Ga<sub>3</sub>AlP<sub>3</sub>As (space group R3m), (11-20) in-plane biaxial strain of -4.5%, no out-of-plane cell relaxation
functional: PET-OMat-S+D3(BJ) (machine-learned potential)
energy relative to the unstrained cell: 55.82 meV/atom
mean in-plane stress, positive in tension: -10.39 GPa